Calculated properties

| Compound | Symmetry | Case | Functional | Density of states within about 0.2 eV of the Fermi energy [states/eV per atom] |
|---|---|---|---|---|
| ZrTiN2 (110) | P4/mmm, No. 123 | slab thickness = 8.8 Å | DFT-PBEsol | 0.437 |